Calculated properties

Q: What does DFT-PBEsol give for Li$_2$TaPO$_6$ in R-3, No. 148 (remark: doubtful: it includes the strain energy of another functional's geometry)?
A: The formation energy is -2.44 eV per atom.

Task: estimate the DFT-r2SCAN result for TaVO4 in Pmn21 (remark: doubtful: it includes the strain energy of another functional's geometry).
Answer: formation energy -2.88 eV per atom

Q: What does DFT-PBEsol give for W$_4$Mo in R-3m, No. 166?
A: The formation energy is 0.00 eV per atom.

Q: What does PBE+D3(BJ) give for Mg$_{10}$TlAs in Amm2, No. 38 (remark: doubtful: it includes the strain energy of another functional's geometry)?
A: The formation energy is -0.04 eV per atom.

Q: What does DFT-PBE give for Na$_2$TaNbO$_6$ in R3, No. 146?
A: The formation energy is -2.65 eV per atom.

Task: estimate the rev-vdW-DF2 result for CdMgO$_2$ in P4/nmm, No. 129.
Answer: formation energy -1.59 eV per atom

Task: estimate the DFT-PBE result for Mo$_3$AlC$_2$ MAX phase (remark: doubtful: it includes the strain energy of another functional's geometry).
Answer: formation energy -0.08 eV per atom

Task: estimate the PBE+D3(BJ) result for SnSSe in C2/m, No. 12.
Answer: formation energy -0.44 eV per atom

Q: What does DFT-PBEsol give for Hf$_5$TiN$_6$ in P4/mmm, No. 123?
A: The formation energy is -1.96 eV per atom.

Q: What does SevenNet-l3i5 (machine-learned potential) give for Pb$_2$ZrNbO$_6$ in I4mm, No. 107?
A: The formation energy is -2.16 eV per atom.

Task: estimate the DFT-PBEsol result for ZrTiPd$_2$Si$_4$ in Pm, No. 6.
Answer: formation energy -0.59 eV per atom

Task: estimate the MS2 result for W$_2$Mo$_2$Se$_3$Te$_5$ in P3m1, No. 156 (remark: doubtful: it includes the strain energy of another functional's geometry).
Answer: formation energy -0.34 eV per atom

Task: estimate the DFT-PBE result for Sc$_2$YN$_3$ in P-3m1, No. 164.
Answer: formation energy -1.81 eV per atom

Task: estimate the DFT-PBE result for BiTaN$_2$Cl$_2$ in Cmmm, No. 65.
Answer: formation energy -0.43 eV per atom

Q: What does AM05 give for L12 AuAg$_3$ in Pm-3m, No. 221?
A: The formation energy is -0.05 eV per atom.

Q: What does rev-vdW-DF2 give for AlBNAs in Cm, No. 8?
A: The formation energy is -0.35 eV per atom.

Task: estimate the DFT-PBEsol result for Ge3Si in P-3m1.
Answer: formation energy 0.02 eV per atom

Q: What does PET-OMat-S (machine-learned potential) give for Ag$_2$InSb in P4/mmm, No. 123?
A: The formation energy is 0.07 eV per atom.

Q: What does SevenNet-0 (machine-learned potential) give for Sr2IrSnO6 in P4/mmm?
A: The formation energy is -1.87 eV per atom.

Q: What does DFT-PBEsol give for Li$_3$AgH$_4$ in R-3m, No. 166?
A: The formation energy is -0.26 eV per atom.

Q: What does SevenNet-0 (machine-learned potential) give for Ga5P4As in I-4m2?
A: The formation energy is -0.41 eV per atom.

In experiments on SiC (β, cubic, F-43m), the formation enthalpy is -65.3 kJ/mol (298 K).
Q: What does PET-MAD-S 1.6 (machine-learned potential) give for 24R-SiC?
A: The formation energy is -0.34 eV per atom.

Task: estimate the PBE+U result for LiGdO$_2$ in Pnma, No. 62.
Answer: formation energy -3.21 eV per atom

Q: What does DFT-PBE give for TiNbO4 in Pca21?
A: The formation energy is -2.80 eV per atom.